Calculated properties

formula; system; method; remark; stable charge from the valence band maximum to the conduction band minimum of Al0.25Ga0.75N [e]
Si dangling bond with three N back-bonds where Al replaces the Si, near the Si3N4/Al0.25Ga0.75N interface on the polar faces; Al0.25Ga0.75N(000-1)/a-Si3N4, N face, interface 2, distance 1.0 Å into a-Si3N4; r2SCAN; "one site in one model; shallow levels aren't counted"; 0.00